r²SCAN+rVV10 predicts that β-CuSe has an average partial charge on copper by Bader partitioning of 0.44 e and an average partial charge on selenium by Bader partitioning of -0.44 e. DFT-r2SCAN predicts that La2Rh3Cu7 [P2/m] has an average partial charge on lanthanum by Bader partitioning of 1.56 e, an average partial charge on rhodium by Bader partitioning of -0.70 e and an average partial charge on copper by Bader partitioning of -0.15 e. r²SCAN+rVV10 gives C10H6O2N2F6 [P-1] an average partial charge on carbon by Bader partitioning of 0.77 e, an average partial charge on hydrogen by Bader partitioning of 0.24 e, an average partial charge on oxygen by Bader partitioning of -1.22 e, an average partial charge on nitrogen by Bader partitioning of -1.34 e and an average partial charge on fluorine by Bader partitioning of -0.67 e. r²SCAN+rVV10 gives RbRuBrCl₆ [P1] an average partial charge on rubidium by Bader partitioning of 0.88 e, an average partial charge on ruthenium by Bader partitioning of 1.41 e, an average partial charge on bromine by Bader partitioning of 0.14 e and an average partial charge on chlorine by Bader partitioning of -0.41 e. DFT-r2SCAN gives the Sr-Zn-Ga compound Sr₆ZnGa₃ [P2₁/m] an average partial charge on strontium by Bader partitioning of 1.19 e, an average partial charge on zinc by Bader partitioning of -1.98 e and an average partial charge on gallium by Bader partitioning of -1.72 e. r²SCAN+rVV10 predicts that Y₆As₂TeSe₃ [C2/m] has an average partial charge on yttrium by Bader partitioning of 1.72 e, an average partial charge on arsenic by Bader partitioning of -2.03 e, an average partial charge on tellurium by Bader partitioning of -1.47 e and an average partial charge on selenium by Bader partitioning of -1.60 e. r²SCAN+U gives CoBO₃ [R3̄c] an average partial charge on cobalt by Bader partitioning of 1.61 e, an average partial charge on boron by Bader partitioning of 2.43 e and an average partial charge on oxygen by Bader partitioning of -1.34 e. r²SCAN+rVV10 gives Ra₂H₂Po [I4/mmm] an average partial charge on radium by Bader partitioning of 1.42 e, an average partial charge on hydrogen by Bader partitioning of -0.74 e and an average partial charge on polonium by Bader partitioning of -1.37 e. DFT-r2SCAN gives Ta6Ga5 [P63/mmc] an average partial charge on tantalum by Bader partitioning of 0.59 e and an average partial charge on gallium by Bader partitioning of -0.70 e. DFT-r2SCAN gives Y3Pd8In [R3m] an average partial charge on yttrium by Bader partitioning of 1.72 e, an average partial charge on palladium by Bader partitioning of -0.67 e and an average partial charge on indium by Bader partitioning of 0.24 e. DFT-r2SCAN predicts that SnF3 [Fm-3m] has an average partial charge on tin by Bader partitioning of 2.31 e and an average partial charge on fluorine by Bader partitioning of -0.77 e. DFT-r2SCAN predicts that Rh₃B₂ (rhodium boride) [R3̄c] has an average partial charge on rhodium by Bader partitioning of -0.11 e and an average partial charge on boron by Bader partitioning of 0.16 e. r²SCAN+rVV10 predicts that La₃CBr₅ [C2/c] has an average partial charge on lanthanum by Bader partitioning of 1.85 e, an average partial charge on carbon by Bader partitioning of -1.83 e and an average partial charge on bromine by Bader partitioning of -0.74 e. DFT-r2SCAN predicts that FeCo [Cmmm] has an average partial charge on iron by Bader partitioning of 0.17 e and an average partial charge on cobalt by Bader partitioning of -0.17 e. DFT-r2SCAN predicts that Tl₂ScInF₆ (thallium scandium indium fluoride) [R3̄] has an average partial charge on thallium by Bader partitioning of 0.86 e, an average partial charge on scandium by Bader partitioning of 2.23 e, an average partial charge on indium by Bader partitioning of 0.97 e and an average partial charge on fluorine by Bader partitioning of -0.82 e. DFT-r2SCAN predicts that the Y-Sc-Mg-Pt compound YSc₂MgPt₄ [R3̄m] has an average partial charge on yttrium by Bader partitioning of 1.78 e, an average partial charge on scandium by Bader partitioning of 1.66 e, an average partial charge on magnesium by Bader partitioning of 1.62 e and an average partial charge on platinum by Bader partitioning of -1.68 e.